At the HSE06 on r2SCAN geometries level, an O atom (bonded to 2 Ga and 1 Zn; to 3 Ga and 1 Zn without the defect; 3.20 Å from the defect) at an O vacancy with one H 2.5 Å away (charge -1; as H on metal; the missing O was bonded to 2 In, 1 Ga and 1 Zn; the metals nearest to the vacant site are In at 1.8 Å, In at 1.9 Å, Ga at 2.3 Å, Zn at 2.5 Å and Zn at 3.7 Å) in amorphous oxide with a metal composition of In:Ga:Zn = 1:3:2 (remark: such values missed their lab check; a learned potential made the glass; metals trap two of the electrons, and in HSE06 such forms are almost never as stable as charge +1) shows an oxygen-17 quadrupolar coupling C_Q of -4.14 MHz. At the LAK on r2SCAN geometries level, an O atom (bonded to 1 In and 3 Zn; 3.14 Å from the defect) at an O vacancy holding one H (charge +1; as H on metal; the missing O was bonded to 4 Zn; nearest metals Zn at 1.9 Å, Zn at 1.9 Å, Zn at 2.4 Å, Zn at 3.1 Å and Zn at 3.2 Å) in indium zinc oxide (amorphous, 1 In per 2 Zn) (remark: such values missed their lab check; a learned potential made the glass) shows an oxygen-17 quadrupolar coupling C_Q of 3.08 MHz. According to LAK on r2SCAN geometries, an O atom (bonded to 3 Ga at 1.82 to 1.93 Å) (the higher in coupling of 2 such) in gallium zinc oxide (amorphous, 5 Ga per 1 Zn) (no defects, quench #3) (remark: such values missed their lab check; a learned potential made the glass) has an oxygen-17 quadrupolar coupling C_Q of 5.30 MHz. At the r2SCAN with semicore states level, an O atom (bonded to 4 Zn at 1.94 to 2.00 Å) in indium zinc oxide (amorphous, 1 In per 5 Zn) (no defects, quench #6) (remark: such values missed their lab check; a learned potential made the glass) shows an oxygen-17 quadrupolar coupling C_Q of 1.47 MHz. According to HSE06 on r2SCAN geometries, an O atom (bonded to 2 In, 1 Ga and 1 Zn; 2.60 Å from the defect) at an O vacancy holding one H (charge -1; as H on metal; the missing O was bonded to 3 In and 1 Zn; nearest metals In at 1.6 Å, In at 2.0 Å, Zn at 2.1 Å, In at 2.7 Å and In at 3.4 Å) in amorphous oxide with a metal composition of In:Ga:Zn = 5:1:3 (remark: such values missed their lab check; a learned potential made the glass; it may ionize in a larger cell; metals trap two of the electrons, and in HSE06 such forms are almost never as stable as charge +1) has an oxygen-17 quadrupolar coupling C_Q of -2.42 MHz. At the HSE06 on r2SCAN geometries level, an O atom (neighbours Zn at 2.02 Å (which has 5 O), In at 2.11 Å (5 O), In at 2.19 Å (5 O), In at 2.21 Å (5 O); 2.55 Å from the defect) at an O vacancy holding two H (charge 0; as two H on metals; the missing O was bonded to 4 In; nearest metals In at 2.1 Å, In at 2.2 Å, In at 2.5 Å, In at 2.5 Å and Ga at 3.6 Å) in amorphous oxide with a metal composition of In:Ga:Zn = 3:1:2 (remark: such values missed their lab check; a learned potential made the glass) shows an oxygen-17 quadrupolar coupling C_Q of 3.05 MHz and an asymmetry parameter η of the electric field gradient tensor of 0.76. At the HSE06 on r2SCAN geometries level, an O atom (bonded to 1 Ga and 2 Zn; 2.92 Å from the defect) at an O vacancy holding one H (charge +1; as H on metal; the missing O was bonded to 2 Ga and 1 Zn; nearest metals Zn at 1.9 Å, Ga at 2.0 Å, Ga at 3.1 Å, Zn at 3.3 Å and Zn at 3.5 Å) in amorphous Ga-Zn oxide (Ga:Zn = 1:1) (remark: such values missed their lab check; a learned potential made the glass) shows an oxygen-17 quadrupolar coupling C_Q of 4.23 MHz. At the DFT-r2SCAN level, an O atom (bonded to 1 In and 2 Ga; 3.05 Å from the defect) at an O vacancy (charge +2; the missing O was bonded to 3 In and 1 Ga; nearest metals In at 2.3 Å, In at 2.3 Å, Ga at 2.5 Å, In at 2.9 Å and Ga at 3.6 Å) in amorphous In-Ga oxide (In:Ga = 1:2) (remark: such values missed their lab check; a learned potential made the glass; includes a lasting rearrangement of the glass) shows an oxygen-17 quadrupolar coupling C_Q of 5.41 MHz and an asymmetry parameter η of the electric field gradient tensor of 0.81. At the HSE06 on r2SCAN geometries level, an O atom (bonded to 3 In and 1 Zn; 3.32 Å from the defect) at interstitial H (charge +1; as a hydroxyl; nearest metals In at 2.7 Å, Zn at 2.7 Å, In at 2.8 Å, In at 2.9 Å and In at 3.2 Å) in indium zinc oxide (amorphous, 5 In per 1 Zn) (remark: such values missed their lab check; a learned potential made the glass; includes a lasting rearrangement of the glass) shows an oxygen-17 quadrupolar coupling C_Q of 2.47 MHz. At the r2SCAN with semicore states level, an O atom (bonded to 2 Ga and 1 Zn at 1.84 to 2.00 Å) in amorphous oxide with a metal composition of In:Ga:Zn = 3:2:1 (no defects, quench #8) (remark: such values missed their lab check; a learned potential made the glass) shows an oxygen-17 quadrupolar coupling C_Q of 5.73 MHz. According to LAK on r2SCAN geometries, an O atom (bonded to 3 Ga and 1 Zn at 1.88 to 2.49 Å) in amorphous oxide with a metal composition of In:Ga:Zn = 1:4:1 (no defects, quench #3) (remark: such values missed their lab check; a learned potential made the glass) has an oxygen-17 quadrupolar coupling C_Q of 5.44 MHz. According to r2SCAN with semicore states, an O atom (bonded to 2 In and 1 Zn at 1.98 to 2.09 Å) in amorphous oxide with a metal composition of In:Ga:Zn = 2:1:2 (no defects, quench #7) (remark: such values missed their lab check; a learned potential made the glass) has an oxygen-17 quadrupolar coupling C_Q of 4.25 MHz. At the LAK on r2SCAN geometries level, an O atom (bonded to 3 In; 3.81 Å from the defect) at an O vacancy (charge +2; the missing O was bonded to 2 In and 1 Zn; nearest metals In at 2.1 Å, Zn at 2.4 Å, In at 3.0 Å, Zn at 3.0 Å and In at 3.2 Å) in indium zinc oxide (amorphous, 2 In per 1 Zn) (remark: such values missed their lab check; a learned potential made the glass; includes a lasting rearrangement of the glass) shows an oxygen-17 quadrupolar coupling C_Q of 2.60 MHz. At the HSE06 on r2SCAN geometries level, an O atom (bonded to 2 In and 1 Ga; 3.19 Å from the defect) at interstitial H (charge -1; as H on metal; nearest metals In at 1.9 Å, In at 1.9 Å, Ga at 2.6 Å, In at 3.2 Å and Ga at 3.3 Å) in indium gallium oxide (amorphous, 2 In per 1 Ga) (remark: such values missed their lab check; a learned potential made the glass; usually not the lowest form at this charge; includes a lasting rearrangement of the glass) shows an oxygen-17 quadrupolar coupling C_Q of 3.70 MHz. At the HSE06 on r2SCAN geometries level, an O atom (bonded to 1 In and 2 Zn; 3.06 Å from the defect) at an O vacancy with one H 2.7 Å away (charge -1; as H on metal; the missing O was bonded to 1 In, 1 Ga and 1 Zn; the metals nearest to the vacant site are Ga at 1.6 Å, Zn at 1.7 Å, In at 2.3 Å, Zn at 3.2 Å and Zn at 3.7 Å) in amorphous oxide with a metal composition of In:Ga:Zn = 5:1:6 (remark: such values missed their lab check; a learned potential made the glass; it may ionize in a larger cell; metals trap two of the electrons, and in HSE06 such forms are almost never as stable as charge +1) shows an oxygen-17 quadrupolar coupling C_Q of -2.86 MHz. According to HSE06 on r2SCAN geometries, an O atom (neighbours In at 2.05 Å (which has 5 O), In at 2.06 Å (5 O), In at 2.14 Å (5 O); 2.54 Å from the defect) at an O vacancy with one H 3.5 Å away (charge -1; as H on metal; the missing O was bonded to 3 In and 1 Zn; the metals nearest to the vacant site are In at 1.9 Å, In at 2.2 Å, In at 2.2 Å, In at 2.4 Å and Zn at 2.9 Å) in amorphous oxide with a metal composition of In:Ga:Zn = 4:2:3 (remark: such values missed their lab check; a learned potential made the glass; it may ionize in a larger cell; metals trap two of the electrons, and in HSE06 such forms are almost never as stable as charge +1) has an oxygen-17 quadrupolar coupling C_Q of 3.23 MHz and an asymmetry parameter η of the electric field gradient tensor of 0.31. At the DFT-r2SCAN level, an O atom (bonded to 3 In; 3.34 Å from the defect) at interstitial H (charge -1; as a hydroxyl; nearest metals In at 2.4 Å, In at 2.6 Å, In at 2.8 Å, In at 2.8 Å and In at 3.5 Å) in indium gallium oxide (amorphous, 3 In per 1 Ga) (remark: such values missed their lab check; a learned potential made the glass; it may ionize in a larger cell; metals trap two of the electrons, and in HSE06 such forms are almost never as stable as charge +1; includes a lasting rearrangement of the glass) shows an oxygen-17 quadrupolar coupling C_Q of 5.15 MHz and an asymmetry parameter η of the electric field gradient tensor of 0.13. According to DFT-r2SCAN, an O atom (bonded to 2 In and 1 Ga; 4.00 Å from the defect) at an O vacancy holding one H (charge +1; as H on metal; the missing O was bonded to 3 In; nearest metals In at 2.0 Å, In at 2.1 Å, In at 2.3 Å, Zn at 2.8 Å and Ga at 3.3 Å) in amorphous oxide with a metal composition of In:Ga:Zn = 3:1:1 (remark: such values missed their lab check; a learned potential made the glass; includes a lasting rearrangement of the glass) has an oxygen-17 quadrupolar coupling C_Q of 5.16 MHz and an asymmetry parameter η of the electric field gradient tensor of 0.41. According to DFT-r2SCAN, an O atom (bonded to 2 In and 1 Zn; 3.23 Å from the defect) at an O vacancy holding one H (charge +1; as H on metal; the missing O was bonded to 2 Ga and 1 Zn; nearest metals Ga at 1.7 Å, Ga at 1.7 Å, Zn at 2.6 Å, Ga at 3.5 Å and Zn at 3.5 Å) in amorphous oxide with a metal composition of In:Ga:Zn = 2:3:1 (remark: such values missed their lab check; a learned potential made the glass; includes a lasting rearrangement of the glass) has an oxygen-17 quadrupolar coupling C_Q of 5.28 MHz and an asymmetry parameter η of the electric field gradient tensor of 0.62. At the DFT-r2SCAN level, an O atom (bonded to 1 Ga and 3 Zn; 2.94 Å from the defect) at an O vacancy holding one H (charge +1; as H on metal; the missing O was bonded to 1 Ga and 3 Zn; nearest metals Ga at 1.8 Å, Zn at 2.3 Å, Zn at 2.4 Å, Zn at 2.5 Å and Zn at 3.6 Å) in gallium zinc oxide (amorphous, 1 Ga per 2 Zn) (remark: such values missed their lab check; a learned potential made the glass; the sign means little, as η is near 1) shows an oxygen-17 quadrupolar coupling C_Q of -1.48 MHz and an asymmetry parameter η of the electric field gradient tensor of 0.95. According to LAK on r2SCAN geometries, an O atom (bonded to 4 In; 3.01 Å from the defect) at an O vacancy holding two H (charge 0; as two H on metals; the missing O was bonded to 3 In; nearest metals In at 2.2 Å, In at 2.3 Å, In at 2.4 Å, In at 3.2 Å and In at 3.2 Å) in In₂O₃ (amorphous) (remark: such values missed their lab check; a learned potential made the glass) has an oxygen-17 quadrupolar coupling C_Q of -2.23 MHz. According to LAK on r2SCAN geometries, an O atom (bonded to 3 Ga; 2.80 Å from the defect) at an O vacancy (charge 0; the missing O was bonded to 3 Ga; nearest metals Ga at 1.5 Å, Ga at 1.7 Å, Ga at 1.9 Å, Ga at 3.6 Å and Ga at 3.6 Å) in indium gallium oxide (amorphous, 1 In per 5 Ga) (remark: such values missed their lab check; a learned potential made the glass) has an oxygen-17 quadrupolar coupling C_Q of 5.28 MHz. According to r2SCAN with semicore states, an O atom (bonded to 4 In and 1 Ga at 2.09 to 2.54 Å) in amorphous oxide with a metal composition of In:Ga:Zn = 4:1:1 (no defects, quench #5) (remark: such values missed their lab check; a learned potential made the glass) has an oxygen-17 quadrupolar coupling C_Q of -2.06 MHz. At the r2SCAN with semicore states level, an O atom (bonded to 2 In and 1 Ga at 1.84 to 2.17 Å) in amorphous oxide with a metal composition of In:Ga:Zn = 2:1:3 (no defects, quench #3) (remark: such values missed their lab check; a learned potential made the glass) shows an oxygen-17 quadrupolar coupling C_Q of 5.20 MHz.